DFT results

According to HISS, an O vacancy with added H near the interface of amorphous La2O3 on amorphous SiO2 (6.0 Å into the amorphous SiO2 from interface 1) (remark: one site in one model; includes a wider rearrangement of the stack; not checked against measurements) has an energy released on binding a free H atom, with the defect in charge state +1 both before and after of 4.31 eV, an energy released on binding a free H atom, with the defect in charge state -1 both before and after of 4.44 eV, an energy gain on capture of a free H atom (positive if bound), Fermi level at the centre of the a-La2O3 gap of 1.98 eV and an energy gain on capture of a free H atom (positive if bound), Fermi level at the a-La2O3 conduction band minimum of 2.88 eV.
According to r2SCAN meta-GGA, Nb solute atom at the [001] symmetric tilt Σ5 (210) grain boundary in face-centred cubic Ir (Ir substitutional site, 2.8 Å off the boundary plane, 1 solute/0.83 nm²) (remark: this method missed its lab check) has an E_seg relative to a substitutional site in bulk Ir (negative if bound) of -0.18 eV.
At the LC-ωPBE-D3(BJ)/SMD//B3LYP-D4 level, neutral Ge–Si bond hydrolysis in Ge(SiH3)(OH)2–SiH3 (SiGe cluster model) in water (2 additional explicit water molecules, pure water, direct pathway without an adduct) (remark: this method missed its lab check) shows a Gibbs free energy of association of the separated reactants into the reactant complex at 25 °C of 17.4 kJ mol⁻¹, a relative Gibbs free energy of TS1 (Ge-O bond making, Ge-Si bond breaking, 25 °C, separated reactants = 0) of 176.6 kJ mol⁻¹, a free energy at 25 °C of the bond-cleaved intermediate with a new group on the centre, relative to the isolated reactants of 169.2 kJ mol⁻¹ and a ΔG(separated reactants → product complex) at 25 °C of -4.0 kJ mol⁻¹.
According to LAK on r²SCAN geometries, CdTe:As (F-43m, N_As = 2.3×10²⁰ cm⁻³, 1.56% of Te sites) (periodic dopant array, charge state q = 0, cell fixed to the undoped r2SCAN+rVV10 lattice, no SOC) (remark: not checked against measurements) has a Fermi level position below the valence band maximum of the undoped host at the same hole concentration with a jellium background of 0.080 eV.
According to LAK on r²SCAN geometries, an H atom (neighbours Ga at 1.71 Å (which has 3 O), Ga at 1.71 Å (3 O); nearest O at 2.81 and 2.81 Å) at an O vacancy holding two H (charge +2; as one H on metal and a hydroxyl; the missing O was bonded to 3 Ga; nearest metals Ga at 1.9 Å, Ga at 1.9 Å, Ga at 3.1 Å, Ga at 3.8 Å and Ga at 3.9 Å) in amorphous indium gallium oxide with an atomic In:Ga ratio of 1:5 (remark: such values missed their lab check, which had only other elements; a learned potential made the glass) has a nuclear quadrupole coupling constant C_Q of ²H of 0.075 MHz and an EFG tensor asymmetry of 0.34.
At the HSE06 on r²SCAN+rVV10 geometries level, Al0.75Sc0.25N (wurtzite), Ca content 8.33% and Hf content 8.33% of cation sites (σ = 0, single SQS configuration, Al28Sc12Hf4Ca4N48) (remark: this method missed its lab check) shows a computed band-gap energy (counting any defect levels) of 3.30 eV.
According to r²SCAN+rVV10//rev-vdW-DF2, the reaction CCCHC(C)O* → CHCC* + CCO* on Al/Cu-terminated η2-CuAl(001) (axes b < c < a) (remark: not checked against measurements; the surface itself rearranges) has a ΔE_rxn (species adsorbed separately) of 0.83 eV.
At the HSE06 hybrid DFT level, Ni_C in diamond (C) (charge -2, spin 1, about C3v symmetry, nucleus: Ni with 4 C at 1.77 to 1.78 Å, part of the defect and with the most spin) shows a net spin within the atom's Voronoi cell of 1.199 electrons, a spin-up minus spin-down s occupation in the atom's PAW sphere of 0.005 electrons, a p-orbital spin population in the atom's PAW sphere of 0.123 electrons and a d contribution to the site's PAW-sphere spin magnetisation of 0.985 electrons.
At the r²SCAN on HSE06 geometries level, Hf on Y's site next to Hf on Y's site in cubic Y2O3 in Ia-3 (charge -1, spin 1/2, on the Y site with 6 O at a mean 2.28 Å and the Y site with 6 O at a mean 2.28 Å, about C1 symmetry, nucleus: Hf with 6 O at 2.01 to 2.20 Å, part of the defect, 3.45 Å from the atom with the most spin) (remark: hardly checked against measurements for such a metal; the isotropic part lacks core polarization) shows an isotropic component of the ¹⁷⁷Hf hyperfine tensor of 2.97 MHz and a dipolar ¹⁷⁷Hf hyperfine coupling constant T (A∥ = a_iso + 2T) of 0.14 MHz.
According to PBEsol on HSE06 geometries, a Sb_Si-Au_Si pair in diamond cubic Si (Q = -1, S = 1/2, point group ~Cs) has a N↑ − N↓ summed over all Au atoms of 0.15 electrons, a N↑ − N↓ summed over all Sb atoms of 0.01 electrons and a N↑ − N↓ summed over all Si atoms of 0.84 electrons.
According to HSE06//r²SCAN+rVV10, the reaction H2O(g) → O(surface) + H2(g) on Ge(110) with a full H monolayer, one per outermost Ge, plus 26.5 adsorbed O per nm² (1.36 nm² slab cell) (remark: r2SCAN+rVV10 missed its lab check on metals; a rebuilt layer, which a real surface needn't reach) has a mean differential reaction energy over the range from zero to this coverage of 0.15 eV.
At the LC-ωPBE-D3(BJ)/SMD//B3LYP-D4 level, the reaction of HF with SiH2(OH)(GeH3) in water to give SiH2F(GeH3) and H2O (1 mol dm⁻³ in pure water, undissociated forms, no explicit solvent) (remark: checked against only a few measurements; the continuum hydrates HF too weakly) shows a reaction Gibbs energy Δ_rG at 25 °C of -30.7 kJ mol⁻¹.
According to r2SCAN meta-GGA, an O atom (bonded to 4 In; 2.76 Å from the defect) (the higher in coupling of 2 such) at an O vacancy (charge +2; the missing O was bonded to 4 In; nearest metals In at 2.3 Å, In at 2.4 Å, In at 2.5 Å, In at 2.8 Å and Zn at 3.4 Å) in amorphous indium zinc oxide with an atomic In:Zn ratio of 2:1 (remark: such values missed their lab check; a learned potential made the glass) has a ¹⁷O NMR quadrupolar coupling parameter C_Q of -1.62 MHz and an EFG tensor asymmetry of 0.55.
At the spin-polarized r²SCAN+rVV10 on geometries relaxed without spin level, the Cr(001)/P4mm-PbZr0.5Ti0.5O3(001)/Cr(001) junction in short circuit (17 cation planes thick, ending in (Zr,Ti)O2, ordered alloy, bcc Cr strained to fit the film, abrupt single-domain model) (remark: the same calculation in HSE06 missed its lab check; carriers spilled into the film in r2SCAN+rVV10, so barriers and fields reflect a pinned band edge, not the interface) shows an E_C − E_F at the interface that the polarisation points away from of 0.74 eV, an E_C − E_F at the interface that the polarisation points towards of -0.13 eV, a hole injection barrier at the electrode from which the polarization points away of 2.08 eV and a Schottky barrier for holes Φ_Bp (P toward the contact) of 2.94 eV.
According to r²SCAN+rVV10, cation–anion codoped Pca2₁ HfO2 (V on 12.5% of cation sites, N on 6.25% of anion sites) (σ = 0, single SQS configuration, Hf28V4O60N4) (remark: not checked against measurements) has an average ion-clamped dielectric constant ε_∞ of 5.10.
At the r2SCAN meta-GGA level, the F-43m GaSb host with lead incorporated at 3.12% of the gallium lattice positions (5.5×10²⁰ cm⁻³) (periodically repeated neutral impurity, at the pure host's r2SCAN+rVV10 lattice constants, SOC not included) (remark: not checked against measurements; its carriers are neither clearly free nor bound) shows an energy of the L valley above the CBM (undoped) of 0.194 eV, a change with doping in the height of the L valley above the conduction band edge of -0.019 eV, an energy separation of the Δ valley at 0.81 ΓX from the conduction band edge in the undoped material of 0.557 eV and a change with doping in the height above the conduction band edge of the valley lying 0.81 of the way from Γ to X of 0.002 eV.